Relaxed structures from a DFT study of Cl on As's site in Ga7AlAs8 (F-43m)

They can include metastable forms and reference structures, such as a clean host or a free molecule. Learned potentials proposed many of the starting structures, and made any amorphous part.

A periodic cell (Al8As63ClGa56), relaxed in r2SCAN:
128
Lattice="-11.3396 0 11.3396 0 11.3396 11.3396 -11.3396 11.3396 0" pbc="T T T"
As -1.418 1.426 1.426
As -4.273 4.228 1.436
As -7.09 7.09 1.411
As -9.919 9.944 1.421
Ga -8.504 5.678 2.836
Ga -11.342 8.527 2.84
Ga -14.173 11.347 2.846
Ga -11.332 14.175 2.846
Ga -2.849 5.611 2.891
As -9.929 7.09 4.25
As -4.247 1.413 4.277
As -1.405 4.236 4.287
As -7.086 4.261 4.253
As -4.252 7.091 4.255
As -12.755 9.938 4.27
As -7.089 9.926 4.252
As -9.915 12.763 4.271
Al -5.671 5.681 5.668
Ga -8.509 8.502 5.672
Ga -14.201 8.599 5.744
Al -11.349 11.357 5.682
Ga -14.182 14.177 5.694
Ga -16.919 11.308 5.761
As -12.786 6.997 6.995
As -9.879 15.708 7.042
As -7.063 1.413 7.092
As -9.904 4.228 7.067
As -4.249 4.28 7.09
As -7.084 7.091 7.088
As -1.419 7.117 7.083
As -9.942 9.923 7.109
As -4.258 9.945 7.083
As -12.701 12.828 7.087
As -7.106 12.767 7.074
As -15.372 10.084 7.31
Ga -11.148 8.167 8.309
Ga -11.277 14.292 8.44
Ga -8.449 5.611 8.49
Ga -2.829 5.693 8.512
Ga -5.678 8.526 8.503
Ga -16.937 8.599 8.479
Ga -19.834 11.348 8.506
Ga -8.513 11.36 8.516
Ga -16.987 14.179 8.497
Ga -5.681 14.175 8.496
Ga -13.679 11.632 9.004
As -9.915 1.427 9.923
As -12.759 4.24 9.921
As -7.054 4.237 9.935
As -15.684 6.998 9.894
As -9.836 6.994 9.946
As -4.258 7.117 9.922
Cl -12.766 8.969 9.908
As -18.41 9.939 9.926
As -7.102 9.939 9.921
As -1.42 9.942 9.921
As -9.919 12.839 9.87
As -4.265 12.766 9.922
As -12.755 15.618 9.927
As -7.122 15.58 9.905
As -9.92 18.457 9.923
As -15.596 12.829 9.979
Ga -11.787 11.612 10.895
Ga -11.34 0.017 11.339
Al -11.341 5.636 11.338
Ga -5.71 5.741 11.343
Ga -19.839 8.528 11.338
Ga -2.842 8.533 11.347
Al -5.68 11.35 11.336
Al -16.999 11.359 11.332
Ga -19.835 14.175 11.348
Ga -8.52 14.184 11.349
Ga -2.844 14.172 11.345
Al -11.345 17.04 11.335
Ga -8.581 8.593 11.353
Ga -14.242 14.291 11.404
Ga -5.725 16.949 11.35
Ga -14.37 8.17 11.531
As -10.147 10.077 12.535
As -15.57 9.925 12.737
As -7.107 12.753 12.747
As -9.913 4.251 12.768
As -12.734 6.995 12.842
As -7.133 7.162 12.754
As -4.262 9.944 12.763
As -18.41 12.764 12.766
As -12.81 12.839 12.763
As -9.928 15.62 12.751
As -15.639 15.708 12.802
As -12.757 18.456 12.76
Ga -11.329 8.594 14.099
Ga -8.598 11.321 14.081
Ga -8.513 5.708 14.168
Ga -17.008 8.504 14.171
Ga -5.689 8.542 14.193
Ga -19.841 11.359 14.18
Ga -14.166 11.363 14.169
Ga -5.691 14.145 14.195
Ga -17.021 14.216 14.178
Ga -11.33 14.185 14.159
Ga -14.183 17.085 14.212
As -9.928 7.163 15.547
As -12.761 9.94 15.578
As -7.093 9.984 15.589
As -15.608 12.769 15.575
As -9.933 12.754 15.573
As -18.429 15.638 15.592
As -12.775 15.581 15.559
As -15.594 18.501 15.636
Ga -11.338 5.741 16.97
Ga -14.177 8.526 17.003
Ga -8.488 8.541 16.991
Ga -17.018 11.357 17.003
Al -11.344 11.351 17
Ga -8.484 14.146 16.989
Ga -19.843 14.215 17.001
Ga -14.184 14.176 16.999
Ga -11.329 16.949 16.955
Al -17.009 17.051 17.011
As -9.917 9.945 18.418
As -12.758 12.767 18.415
As -15.611 15.592 18.409
As -18.384 18.501 18.427
Ga -11.333 8.534 19.837
Ga -14.176 11.361 19.842
Ga -11.335 14.172 19.836
Ga -14.179 16.973 19.84
Ga -19.808 17.085 19.837

A periodic cell (Al8As63ClGa56, charge +2), relaxed in r2SCAN with forces of up to 0.15 eV/Å left:
128
Lattice="-11.3396 0 11.3396 0 11.3396 11.3396 -11.3396 11.3396 0" pbc="T T T"
Ga -5.676 5.665 0.012
Ga -8.508 8.504 0.003
As -1.417 1.416 1.417
As -4.25 4.253 1.416
As -7.086 7.09 1.417
As -9.924 9.922 1.415
Ga -5.671 2.846 2.84
Ga -8.496 5.669 2.839
Ga -2.844 5.665 2.843
Ga -5.671 8.497 2.84
Ga -8.51 11.336 2.833
Ga -11.341 14.17 2.834
As -4.251 1.419 4.248
As -9.92 7.089 4.25
As -12.755 9.926 4.237
As -7.082 4.258 4.259
As -1.411 4.255 4.253
As -4.248 7.091 4.251
As -7.083 9.928 4.25
As -9.919 12.758 4.252
Al -11.35 11.339 5.636
Ga -8.498 2.842 5.667
Ga -2.851 2.853 5.658
Al -5.67 5.679 5.665
Ga -0.005 5.673 5.677
Ga -8.489 8.494 5.658
Ga -2.837 8.502 5.675
Ga -5.667 11.336 5.675
As -7.09 1.418 7.09
As -9.924 4.25 7.089
As -4.257 4.261 7.083
As -12.799 7.065 7.066
As -7.085 7.088 7.09
As -1.417 7.09 7.09
As -15.616 9.882 7.065
As -4.251 9.922 7.088
As -9.916 9.956 7.074
As -12.73 12.77 7.08
As -7.087 12.757 7.086
As -9.921 15.59 7.085
Ga -11.161 8.31 8.324
Ga -14.361 11.506 8.331
Ga -5.68 2.851 8.49
Ga -8.487 5.654 8.491
Ga -2.84 5.677 8.499
Ga -5.663 8.502 8.501
Ga -8.467 11.327 8.514
Ga -2.833 11.339 8.507
Ga -11.352 14.214 8.517
Ga -5.666 14.17 8.509
Ga -8.511 17.011 8.511
As -9.922 1.416 9.921
As -12.752 4.242 9.927
As -7.084 4.251 9.931
As -15.601 7.077 9.888
As -4.249 7.09 9.921
As -18.437 9.926 9.925
As -7.061 9.927 9.93
As -1.417 9.922 9.923
As -9.906 12.773 9.891
As -4.247 12.759 9.921
As -12.752 15.62 9.928
As -7.085 15.594 9.919
As -9.919 18.431 9.922
As -9.899 7.07 9.961
Cl -12.825 9.888 9.958
As -15.606 12.776 9.956
Ga -8.509 2.83 11.34
Al -11.344 5.64 11.341
Ga -5.662 5.675 11.335
Ga -8.459 8.513 11.334
Ga -2.833 8.508 11.341
Al -17.044 11.34 11.338
Ga -0.001 11.34 11.338
Al -5.656 11.355 11.345
Ga -14.162 14.215 11.33
Ga -2.836 14.17 11.342
Al -11.332 17.031 11.345
Ga -8.488 14.194 11.361
Ga -14.293 8.387 11.454
Ga -11.15 11.526 11.539
As -9.921 4.247 12.76
As -12.725 7.082 12.766
As -7.081 7.079 12.764
As -9.901 9.883 12.781
As -4.255 9.925 12.753
As -15.6 9.956 12.758
As -18.433 12.758 12.764
As -12.79 12.778 12.78
As -7.082 12.76 12.76
As -15.595 15.592 12.759
As -9.924 15.604 12.755
As -12.757 18.43 12.759
Ga -11.348 8.505 14.216
Ga -5.662 8.51 14.17
Ga -14.172 11.327 14.212
Ga -2.839 11.342 14.165
Ga -8.487 11.359 14.192
Ga -17.013 14.173 14.176
Ga -11.318 14.194 14.191
Ga -19.843 17 14.176
Ga -14.169 17.013 14.168
Ga -11.336 19.843 14.169
As -9.915 7.078 15.598
As -12.75 9.927 15.614
As -7.086 9.915 15.594
As -15.596 12.759 15.597
As -9.919 12.759 15.597
As -18.423 15.59 15.596
As -12.762 15.592 15.592
As -15.595 18.42 15.585
Ga -8.51 8.509 17.017
Al -11.335 11.352 17.02
Ga -5.685 11.359 16.994
Ga -19.843 14.174 17.007
Ga -14.171 14.17 17.015
Al -17.012 17.013 17.007
Ga -11.324 16.996 16.994
Ga -14.168 19.852 16.964
As -9.927 9.925 18.425
As -12.758 12.757 18.43
As -15.605 15.586 18.416
As -18.435 18.418 18.423
Ga -11.338 8.508 19.847
Ga -8.512 11.339 19.841
Ga -11.339 14.168 19.843
Ga -14.177 16.963 19.85
Ga -17.051 19.844 19.852

A periodic cell (Al8As63ClGa56), relaxed in r2SCAN:
128
Lattice="-11.3396 0 11.3396 0 11.3396 11.3396 -11.3396 11.3396 0" pbc="T T T"
As -1.417 1.417 1.384
As -4.25 4.245 1.409
As -7.088 7.082 1.409
As -9.917 9.916 1.383
Ga -2.846 5.611 2.891
Ga -5.726 8.488 2.894
As -9.874 12.799 4.131
As -4.244 1.409 4.225
As -9.922 7.086 4.226
As -12.755 9.915 4.23
As -1.398 4.218 4.263
As -7.079 4.253 4.252
As -4.267 7.067 4.271
As -7.118 9.937 4.264
Al -11.276 11.404 5.542
Ga -8.48 2.849 5.695
Ga -11.333 5.686 5.662
Al -5.683 5.655 5.697
Ga -8.522 8.498 5.664
Ga -2.842 8.493 5.672
Ga -16.988 11.342 5.66
Ga -5.679 11.347 5.668
Ga -14.178 14.155 5.663
Ga -11.33 16.996 5.668
As -12.807 7.083 7.016
As -15.591 9.865 7.013
As -9.919 9.983 6.996
As -12.695 12.757 6.999
As -7.06 1.407 7.091
As -4.25 4.225 7.085
As -9.928 4.27 7.087
As -7.111 7.089 7.089
As -1.414 7.074 7.078
As -4.261 9.921 7.077
As -7.099 12.768 7.076
As -9.907 15.572 7.074
Ga -11.795 8.973 8.23
Ga -13.704 10.878 8.237
Ga -8.602 5.763 8.528
Ga -5.682 8.503 8.493
Ga -8.508 11.321 8.478
Ga -16.911 14.077 8.536
Ga -11.354 14.167 8.479
Ga -14.174 16.991 8.491
As -10.158 7.313 9.761
As -15.37 12.527 9.776
As -9.913 1.419 9.899
As -12.755 4.265 9.909
As -7.091 4.251 9.861
As -15.569 7.105 9.918
As -4.258 7.075 9.9
As -18.408 9.919 9.91
As -7.1 9.92 9.907
As -1.416 9.918 9.9
As -9.941 12.734 9.91
As -4.261 12.759 9.902
As -12.754 15.575 9.907
As -7.087 15.588 9.917
As -9.914 18.414 9.9
Cl -12.811 9.949 10.893
Ga -8.581 8.477 11.241
Ga -14.194 14.097 11.247
Ga -8.488 2.852 11.304
Ga -5.69 5.65 11.302
Al -11.33 5.749 11.252
Ga -2.84 8.496 11.312
Al -16.935 11.35 11.257
Al -5.679 11.342 11.314
Ga -8.506 14.169 11.339
Al -11.338 17.002 11.314
Ga -14.363 8.311 11.676
Ga -11.141 11.534 11.669
As -9.932 4.298 12.673
As -7.129 7.088 12.683
As -4.26 9.924 12.718
As -18.382 12.751 12.677
As -15.591 15.546 12.681
As -9.924 15.596 12.745
As -12.754 18.418 12.722
As -9.835 9.89 12.842
As -12.776 12.845 12.848
As -7.082 12.752 12.751
As -12.728 7 12.852
As -15.682 9.942 12.852
Ga -11.331 2.87 14.099
Ga -8.508 5.664 14.13
Ga -5.702 8.499 14.101
Ga -19.805 11.341 14.098
Ga -2.828 11.326 14.144
Ga -17.008 14.167 14.133
Ga -14.179 16.97 14.099
Ga -11.343 19.844 14.146
Ga -11.336 8.504 14.214
Ga -14.17 11.334 14.209
Ga -8.45 11.35 14.229
Ga -11.321 14.231 14.231
Ga -5.67 14.174 14.166
Ga -8.499 17 14.163
As -18.423 15.59 15.549
As -15.636 18.378 15.476
As -9.904 7.067 15.592
As -12.751 9.922 15.616
As -7.055 9.902 15.602
As -15.604 12.767 15.59
As -9.902 12.772 15.61
As -12.772 15.623 15.603
Ga -14.238 19.775 16.896
Al -11.329 11.353 17.013
Ga -19.837 14.174 16.963
Ga -14.183 14.184 17.008
Al -17.014 17.006 16.964
Ga -19.832 19.835 17.009
As -9.917 9.919 18.412
As -12.761 12.762 18.417
As -15.608 15.609 18.409
As -18.407 18.411 18.414
Ga -11.333 8.499 19.827
Ga -14.177 11.34 19.829
Ga -17.011 14.18 19.825
Ga -11.343 14.181 19.833
Ga -19.836 17.001 19.825
Ga -14.164 17.008 19.822
Ga -17.003 19.852 19.824
Ga -19.832 22.67 19.831
Ga -11.334 11.342 22.649
Ga -14.175 14.176 22.654
Ga -17.006 17.008 22.674
Ga -19.837 19.837 22.655

A periodic cell (Al4As31ClGa28), relaxed in r2SCAN with forces of up to 0.13 eV/Å left:
64
Lattice="0 11.3396 0 -11.3396 0 0 0 0 11.3396" pbc="T T T"
Ga -8.495 2.9 0.017
Ga -5.6 5.709 0.014
Ga -8.457 8.501 -0.001
Al -5.763 0.073 0.072
Al -0.077 5.693 0.09
Ga -11.038 0.143 0.216
As -1.555 7.172 1.318
As -1.413 1.415 1.402
As -9.941 4.263 1.44
As -4.225 4.255 1.442
As -7.059 7.075 1.424
As -4.258 9.993 1.37
As -7.17 1.453 1.482
As -9.844 9.861 1.521
Ga -5.665 2.843 2.836
Ga -8.493 5.66 2.841
Ga -2.75 5.674 2.832
Ga -0.077 8.404 2.788
Ga -5.601 8.484 2.794
Ga -2.812 11.323 2.828
Ga -11.33 2.825 2.869
Ga -8.506 11.333 2.928
As -4.235 1.407 4.237
As -9.942 7.061 4.238
As -7.043 9.897 4.228
As -1.404 9.902 4.245
As -9.971 1.382 4.324
As -7.09 4.235 4.262
As -1.431 4.184 4.317
As -4.238 7.05 4.251
Ga -5.679 0.007 5.625
Ga -8.498 8.486 5.606
Ga -2.853 8.513 5.639
Ga -8.524 2.827 5.674
Ga -11.332 5.634 5.674
Al -5.667 5.649 5.661
Al -0.076 11.315 5.745
Ga -2.833 2.728 5.767
As -7.166 7.015 7.04
As -4.356 9.874 7.012
As -7.065 1.433 7.068
As -9.962 4.193 7.117
As -4.231 4.26 7.089
As -1.418 7.098 7.086
As -9.857 9.941 7.061
As -1.552 1.205 7.291
Ga -11.043 8.283 8.354
Ga -5.753 8.426 8.413
Ga -0.072 2.757 8.513
Ga -5.678 2.879 8.493
Ga -8.506 5.589 8.518
Ga -2.816 5.669 8.517
Ga -8.436 11.338 8.505
Ga -3.168 11.092 8.758
As -9.854 1.444 9.904
As -1.408 4.248 9.934
As -7.042 4.28 9.943
As -4.252 7.137 9.852
As -7.054 9.912 9.92
As -4.375 1.486 9.975
As -9.858 6.983 9.988
Cl -0.688 9.635 10.22
Ga -3.23 9.289 10.559
Ga -2.853 2.847 11.321

A periodic cell (Al4As31ClGa28), relaxed in r2SCAN with forces of up to 0.18 eV/Å left:
64
Lattice="0 11.3396 0 -11.3396 0 0 0 0 11.3396" pbc="T T T"
Al -0.017 5.625 0.029
Al -5.683 11.29 0.03
Ga -2.563 8.737 0.284
Ga -0.734 10.575 0.326
As -7.092 1.414 1.393
As -1.471 1.351 1.412
As -9.901 4.212 1.395
As -4.256 4.231 1.411
As -7.086 7.058 1.413
As -9.961 9.843 1.417
As -1.368 7.005 1.522
As -4.3 9.936 1.52
Ga -11.321 2.767 2.782
Ga -5.685 2.824 2.832
Ga -8.494 5.625 2.83
Ga -2.841 5.621 2.848
Ga -5.681 8.459 2.848
Ga -8.536 11.334 2.781
Ga -2.903 0.051 2.914
Ga -11.261 8.409 2.918
As -9.916 1.392 4.244
As -1.396 4.205 4.209
As -7.097 9.913 4.205
As -1.405 9.907 4.231
As -4.291 1.457 4.324
As -7.079 4.236 4.271
As -9.854 7.019 4.328
As -4.26 7.042 4.266
Ga -2.823 8.495 5.622
Al -11.335 11.311 5.649
Ga -8.499 2.814 5.677
Ga -2.828 2.901 5.67
Ga -11.32 5.579 5.662
Al -5.663 5.643 5.709
Ga -8.399 8.482 5.668
Ga -5.734 11.338 5.66
As -1.361 1.507 7.014
As -1.434 7.016 7.031
As -9.801 9.941 7.009
As -4.297 9.884 7.033
As -7.111 1.396 7.122
As -9.917 4.203 7.121
As -4.227 4.279 7.146
As -7.025 7.081 7.145
Ga -3.001 0.209 8.203
Ga -11.104 8.305 8.202
Ga -5.673 2.83 8.511
Ga -8.48 5.638 8.509
Ga -8.566 0.055 8.595
Ga -11.254 2.749 8.601
Ga -2.814 5.699 8.589
Ga -5.61 8.501 8.591
Cl -1.14 10.155 9.052
As -4.256 1.37 9.937
As -1.395 4.213 9.929
As -7.053 4.257 9.95
As -9.937 7.053 9.937
As -7.098 9.918 9.927
As -4.052 7.258 10.04
As -10.087 1.222 10.104
Ga -8.553 2.758 11.265
Ga -2.831 2.813 11.337
Ga -5.585 5.734 11.325
Ga -8.501 8.486 11.337

A periodic cell (Al4As31ClGa28, charge +2), relaxed in HSE06:
64
Lattice="0 11.3396 0 -11.3396 0 0 0 0 11.3396" pbc="T T T"
Ga -8.497 2.845 0.012
Al -0.012 5.645 0.005
Ga -5.679 5.66 0.013
Al -5.698 11.328 0.004
Ga -2.98 8.358 0.144
Ga -11.177 0.163 0.156
As -7.086 1.42 1.416
As -1.448 1.431 1.432
As -4.257 4.249 1.42
As -9.922 4.255 1.417
As -7.09 7.084 1.418
As -1.394 7.074 1.434
As -9.91 9.894 1.433
As -4.265 9.946 1.432
Ga -8.495 0.017 2.843
Ga -11.324 2.845 2.843
Ga -5.676 2.837 2.836
Ga -8.504 5.666 2.835
Ga -2.854 5.663 2.846
Ga -5.678 8.488 2.845
Ga -0.006 8.508 2.856
Ga -2.833 11.335 2.855
As -4.253 1.419 4.249
As -7.088 4.254 4.248
As -9.923 1.417 4.255
As -1.419 4.253 4.25
As -9.923 7.086 4.25
As -4.265 7.077 4.26
As -7.087 9.923 4.252
As -1.419 9.922 4.253
Ga -2.838 8.503 5.64
Al -0.003 11.337 5.648
Ga -5.677 0.013 5.658
Ga -8.501 2.839 5.658
Ga -2.847 2.844 5.661
Ga -11.33 5.663 5.659
Al -5.681 5.661 5.673
Ga -8.498 8.494 5.661
As -7.085 1.424 7.081
As -1.382 1.435 7.072
As -9.916 4.257 7.08
As -4.253 4.255 7.085
As -7.088 7.089 7.085
As -1.449 7.072 7.073
As -4.269 9.892 7.072
As -9.908 9.957 7.074
Ga -2.996 0.166 8.342
Ga -11.184 8.351 8.351
Ga -8.475 0.001 8.501
Ga -5.673 2.845 8.493
Ga 0 2.869 8.501
Ga -2.834 5.647 8.507
Ga -8.496 5.667 8.494
Ga -5.695 8.507 8.507
As -9.908 1.434 9.884
As -7.087 4.253 9.921
As -1.421 4.251 9.923
As -4.269 7.073 9.895
As -7.091 9.92 9.923
Cl -1.444 9.883 9.934
As -4.276 1.422 9.958
As -9.918 7.066 9.957
Ga -2.838 2.855 11.334
Ga -8.487 8.503 11.335

A periodic cell (Al4As31ClGa28, charge +1, net moment 1 μB), relaxed in HSE06:
64
Lattice="0 11.3396 0 -11.3396 0 0 0 0 11.3396" pbc="T T T"
Ga -8.495 2.842 0.002
Ga -5.679 5.658 0.007
Ga -11.224 0.109 0.126
Ga -2.977 8.362 0.14
As -7.09 1.415 1.412
As -1.433 1.434 1.42
As -9.923 4.248 1.412
As -4.251 4.25 1.409
As -7.087 7.086 1.41
As -1.392 7.068 1.423
As -9.901 9.901 1.423
As -4.269 9.945 1.426
Ga -8.502 0.007 2.841
Ga -2.829 0.002 2.84
Ga -11.331 2.835 2.841
Ga -5.671 2.833 2.827
Ga -8.504 5.665 2.827
Ga -2.85 5.659 2.84
Ga -11.336 8.506 2.84
Ga -5.678 8.487 2.841
As -4.253 1.414 4.246
As -7.085 4.252 4.242
As -1.41 4.258 4.238
As -9.923 7.083 4.246
As -7.081 9.924 4.238
As -1.413 9.924 4.241
As -9.923 1.414 4.251
As -4.261 7.075 4.252
Ga -2.834 8.504 5.633
Ga -5.68 0.001 5.658
Ga -8.501 2.834 5.657
Ga -2.84 2.842 5.652
Ga -11.335 5.658 5.66
Al -5.676 5.659 5.669
Ga -8.496 8.495 5.653
Al -0.002 11.336 5.65
As -7.083 1.418 7.077
As -1.398 1.425 7.067
As -4.252 4.246 7.08
As -9.918 4.252 7.076
As -7.09 7.083 7.079
As -1.437 7.076 7.06
As -9.91 9.941 7.066
As -4.264 9.899 7.06
Ga -2.977 0.12 8.379
Ga -11.211 8.361 8.377
Ga -8.491 0 8.495
Ga -11.338 2.845 8.494
Ga -5.678 2.837 8.495
Ga -8.5 5.658 8.495
Ga -2.83 5.652 8.491
Ga -5.686 8.505 8.492
As -9.911 1.426 9.898
As -4.273 1.426 9.94
As -1.417 4.249 9.909
As -7.08 4.257 9.912
As -9.908 7.064 9.941
As -4.264 7.072 9.892
As -7.085 9.922 9.909
Cl -1.479 9.877 9.959
Ga -2.834 2.848 11.325
Al -0.002 5.644 11.331
Ga -8.485 8.504 11.324
Al -5.693 11.335 11.333

A periodic cell (Al4As31ClGa28), relaxed in HSE06:
64
Lattice="0 11.3396 0 -11.3396 0 0 0 0 11.3396" pbc="T T T"
Ga -5.766 5.654 0.001
Ga -2.917 2.919 0.058
Ga -3.028 8.179 0.168
As -10.143 10.056 1.176
As -7.096 1.385 1.405
As -1.466 1.482 1.409
As -9.917 4.234 1.406
As -7.141 7.137 1.391
As -4.231 9.922 1.379
As -4.322 4.319 1.466
As -1.402 6.99 1.485
Ga -11.32 8.57 2.744
Ga -8.598 11.298 2.729
Ga -2.815 0.004 2.821
Ga -11.325 2.807 2.821
Ga -5.691 2.807 2.834
Ga -8.507 5.677 2.81
Ga -5.678 8.503 2.824
Ga -2.862 5.656 2.914
As -9.925 1.376 4.238
As -4.265 1.384 4.244
As -1.424 4.194 4.232
As -7.089 4.256 4.232
As -9.928 7.123 4.188
As -7.083 9.948 4.223
As -1.413 9.913 4.23
As -4.26 7.128 4.29
Ga -8.489 2.807 5.629
Ga -11.326 5.641 5.561
Ga -8.487 8.504 5.627
Ga -2.849 2.802 5.659
Al -5.675 5.67 5.656
Ga -2.853 8.579 5.718
Ga -5.583 11.286 5.742
Al -0.019 11.324 5.659
As -9.864 4.304 7.01
As -1.448 6.985 6.98
As -7.08 1.386 7.06
As -1.376 1.448 7.064
As -4.264 4.234 7.059
As -7.045 7.125 7.067
As -9.932 9.905 7.081
As -4.029 10.061 7.287
Ga -11.134 8.149 8.282
Ga -11.269 2.894 8.413
Ga -5.661 2.8 8.476
Ga -8.412 5.643 8.467
Ga -2.832 5.618 8.497
Ga -5.599 8.575 8.451
Ga -8.5 11.333 8.5
Ga -2.358 0.259 8.984
As -9.913 1.455 9.861
As -7.082 4.191 9.903
As -1.418 4.21 9.903
As -9.842 6.972 9.934
As -4.344 6.991 9.88
Cl -1.41 8.944 9.88
As -7.081 9.913 9.899
As -4.264 1.465 9.963
Ga -0.44 0.239 10.898
Ga -8.508 2.807 11.333
Al -0.019 5.614 11.321
Ga -8.578 8.577 11.32
Al -5.676 11.335 11.309

A periodic cell (Al4As31ClGa28, charge +2), relaxed in DD-RSH-CAM:
64
Lattice="0 11.3396 0 -11.3396 0 0 0 0 11.3396" pbc="T T T"
Ga -8.5 2.84 0.007
Al -0.014 5.641 0.006
Ga -5.681 5.661 0.01
Al -5.699 11.327 0.005
Ga -2.971 8.369 0.129
Ga -11.181 0.158 0.151
As -7.084 1.418 1.415
As -1.454 1.425 1.427
As -9.922 4.256 1.414
As -4.256 4.254 1.419
As -7.089 7.086 1.42
As -1.39 7.078 1.424
As -9.914 9.885 1.428
As -4.262 9.952 1.424
Ga -8.501 0.012 2.839
Ga -11.329 2.841 2.839
Ga -5.675 2.84 2.837
Ga -8.501 5.665 2.838
Ga -2.848 5.664 2.844
Ga -5.676 8.492 2.844
Ga -0.007 8.505 2.862
Ga -2.836 11.335 2.862
As -1.416 4.253 4.249
As -7.091 9.923 4.248
As -9.929 1.413 4.257
As -4.258 1.421 4.253
As -7.083 4.257 4.254
As -9.919 7.085 4.252
As -4.267 7.074 4.261
As -1.416 9.925 4.257
Ga -2.838 8.503 5.64
Al -0.006 11.335 5.648
Ga -5.677 0.005 5.659
Ga -8.503 2.839 5.658
Ga -2.844 2.842 5.659
Ga -11.334 5.667 5.66
Al -5.679 5.661 5.674
Ga -8.5 8.498 5.662
As -7.08 1.427 7.077
As -1.376 1.431 7.073
As -9.914 4.261 7.078
As -4.257 4.252 7.081
As -7.087 7.084 7.081
As -1.452 7.076 7.079
As -4.266 9.888 7.078
As -9.913 9.965 7.075
Ga -2.985 0.155 8.35
Ga -11.193 8.362 8.358
Ga -8.47 0.004 8.499
Ga -5.673 2.841 8.5
Ga -11.337 2.871 8.501
Ga -2.837 5.644 8.507
Ga -8.5 5.67 8.5
Ga -5.697 8.505 8.508
As -9.91 1.43 9.877
As -7.09 4.253 9.921
As -1.417 4.256 9.922
As -4.267 7.074 9.893
As -7.086 9.926 9.923
Cl -1.443 9.886 9.944
As -4.272 1.413 9.964
As -9.93 7.069 9.964
Ga -2.837 2.859 11.333
Ga -8.482 8.502 11.332

A periodic cell (Al4As31ClGa28, charge +1, net moment 1 μB), relaxed in DD-RSH-CAM:
64
Lattice="0 11.3396 0 -11.3396 0 0 0 0 11.3396" pbc="T T T"
Ga -5.675 5.659 0.001
Ga -11.228 0.11 0.114
Ga -2.973 8.366 0.122
As -7.09 1.414 1.409
As -1.44 1.425 1.418
As -9.922 4.247 1.408
As -4.251 4.25 1.411
As -7.084 7.084 1.411
As -1.389 7.079 1.416
As -9.913 9.897 1.416
As -4.261 9.948 1.418
Ga -8.507 0 2.834
Ga -2.835 0.006 2.848
Ga -11.336 2.831 2.834
Ga -5.671 2.831 2.827
Ga -8.506 5.666 2.828
Ga -2.843 5.663 2.835
Ga -11.33 8.501 2.848
Ga -5.674 8.492 2.837
As -7.08 4.256 4.244
As -1.412 4.254 4.237
As -7.08 9.927 4.238
As -1.41 9.926 4.241
As -9.931 1.406 4.25
As -4.257 1.419 4.254
As -9.918 7.08 4.255
As -4.261 7.075 4.253
Ga -2.83 8.505 5.637
Ga -8.504 2.835 5.653
Ga -2.837 2.839 5.657
Al -5.675 5.662 5.669
Ga -0.001 5.659 5.662
Ga -8.496 8.5 5.656
Ga -5.676 11.336 5.664
Al -0.004 11.331 5.653
As -7.08 1.424 7.074
As -1.391 1.42 7.069
As -4.258 4.246 7.074
As -9.915 4.256 7.076
As -7.092 7.078 7.075
As -1.438 7.077 7.071
As -9.914 9.947 7.068
As -4.258 9.897 7.07
Ga -2.961 0.111 8.388
Ga -11.223 8.375 8.385
Ga -8.485 0.003 8.49
Ga -11.335 2.849 8.491
Ga -5.671 2.831 8.502
Ga -2.833 5.646 8.49
Ga -8.505 5.664 8.502
Ga -5.691 8.504 8.489
As -9.911 1.424 9.887
As -4.269 1.412 9.949
As -7.08 4.255 9.91
As -1.408 4.255 9.91
As -9.925 7.067 9.948
As -4.266 7.073 9.882
As -7.083 9.926 9.911
Cl -1.476 9.878 9.965
Ga -8.499 2.837 11.334
Ga -2.831 2.852 11.323
Al -0.004 5.644 11.338
Ga -8.485 8.504 11.325
Al -5.694 11.332 11.338

A periodic cell (Al4As31ClGa28), relaxed in DD-RSH-CAM:
64
Lattice="0 11.3396 0 -11.3396 0 0 0 0 11.3396" pbc="T T T"
Ga -5.77 5.656 0.001
Ga -2.919 2.918 0.06
Ga -3.023 8.183 0.162
As -10.15 10.065 1.168
As -7.093 1.381 1.403
As -1.461 1.479 1.406
As -9.917 4.237 1.405
As -7.143 7.143 1.391
As -4.227 9.929 1.371
As -4.323 4.323 1.468
As -1.397 6.987 1.481
Ga -11.319 8.573 2.74
Ga -8.601 11.297 2.727
Ga -2.811 0.006 2.82
Ga -11.323 2.805 2.821
Ga -5.691 2.807 2.835
Ga -8.506 5.679 2.811
Ga -5.674 8.507 2.821
Ga -2.861 5.659 2.917
As -9.927 1.37 4.242
As -4.265 1.382 4.243
As -1.424 4.19 4.232
As -7.085 4.26 4.234
As -9.928 7.128 4.186
As -1.41 9.914 4.232
As -7.081 9.951 4.222
As -4.263 7.131 4.296
Ga -8.489 2.807 5.628
Ga -11.327 5.643 5.557
Ga -8.489 8.507 5.628
Ga -2.851 2.799 5.661
Al -5.675 5.672 5.656
Ga -2.852 8.582 5.722
Ga -5.58 11.285 5.746
Al -0.022 11.324 5.661
As -9.863 4.308 7.008
As -1.451 6.984 6.981
As -7.082 1.384 7.06
As -1.379 1.44 7.065
As -4.267 4.237 7.055
As -7.04 7.128 7.064
As -9.938 9.91 7.083
As -4.019 10.07 7.295
Ga -11.138 8.152 8.287
Ga -11.267 2.892 8.411
Ga -5.66 2.798 8.474
Ga -8.409 5.645 8.469
Ga -2.831 5.616 8.498
Ga -5.594 8.578 8.451
Ga -8.502 11.334 8.503
Ga -2.364 0.236 8.981
As -9.918 1.451 9.867
As -7.081 4.188 9.903
As -1.415 4.207 9.905
As -9.846 6.968 9.941
As -4.344 6.991 9.878
Cl -1.41 8.944 9.879
As -7.077 9.914 9.901
As -4.264 1.459 9.961
Ga -0.443 0.22 10.898
Ga -8.51 2.804 11.334
Al -0.021 5.611 11.321
Ga -8.582 8.58 11.32
Al -5.675 11.335 11.306
